Calculated properties

Task: estimate the LAK on r2SCAN geometries result for a Zn atom (neighbours O at 1.79, 1.82 and 2.27 Å; nearest metal Zn at 2.90 Å; 2.9 Å from the defect) at an O vacancy (charge +1; the missing O was bonded to 1 In, 1 Ga and 2 Zn; nearest metals Zn at 2.1 Å, Ga at 2.2 Å, In at 2.4 Å, Zn at 2.9 Å and Zn at 2.9 Å) in low-density a-InGaZnO4 model with ρ = 4.75 g·cm⁻³ (remark: a learned potential made the glass; this form is never the stable one in HSE06).
Answer: s-orbital spin population in the atom's PAW sphere -0.007 electrons, p spin population ρ_p inside the atom's PAW sphere 0.000 electrons and d-orbital spin population in the atom's PAW sphere 0.017 electrons

Task: estimate the RPBE//r2SCAN+rVV10 result for the reaction BH3(g) + H* → BH2* + H2(g) (exchange with a surface group; the two bonds swap partners) at a surface Si atom on Si(001)-(2×1):H with a single P atom directly beneath the reaction site (2.36 nm² supercell) (remark: not checked against measurements).
Answer: reactant adsorption energy (negative if bound) -0.43 eV and reaction energy ΔE, separated reactants → separated products -0.26 eV